Task: estimate the optB86b-vdW result for a bilayer of PtSSe (S-Pt-Se from the bottom) on PtSe2 in AbC AcB stacking (sites lettered from the bottom, anions in capitals, strained to a common lattice) (remark: not checked against measurements; sensitive to the choice of valence shells).
Answer: vdW gap d_vdW (atomic plane to atomic plane) 2.775 Å

Q: What does r2SCAN give for a Zn atom (bonded to 4 O; 3.51 Å from the defect) at an O vacancy with one H 3.6 Å away (charge -1; as H on metal; the missing O was bonded to 2 In and 1 Zn; the metals nearest to the vacant site are Zn at 1.4 Å, Ga at 1.5 Å, In at 2.4 Å, Zn at 2.9 Å and Zn at 3.5 Å) in amorphous InGaZnO4 (cooled at 3 K/ps) (remark: such values missed their lab check; a learned potential made the glass; metals trap two of the electrons, and in HSE06 such forms are almost never as stable as charge +1)?
A: The nuclear quadrupole coupling constant C_Q of ⁶⁷Zn is 32.9 MHz and the EFG asymmetry parameter η is 0.46.

Q: What does r2SCAN give for Ru-site Pt in amorphous Ru37Ta37N26 (mean over sites) (remark: a learned potential made the glass)?
A: The Pt Bader charge is -0.97 e, the Bader volume of Pt is 18.8 Å³, the magnetic moment per Pt atom is 0 μB and the shortest interatomic distance from Pt is 2.34 Å.

Q: What does r2SCAN on HSE06 geometries give for N_O-Ca_Y in C-type Y2O3 (charge +1, spin 1/2, on the Y site with 6 O at a mean 2.28 Å, about C1 symmetry, nucleus: N with 1 O at 1.39 Å, 1 Ca at 2.36 Å and 2 Y at 2.45 to 2.61 Å, part of the defect and with the most spin)?
A: The quadrupolar coupling constant CQ for nitrogen-14 is -7.51 MHz and the N↑ − N↓ in the atom's Voronoi cell is 0.703 electrons.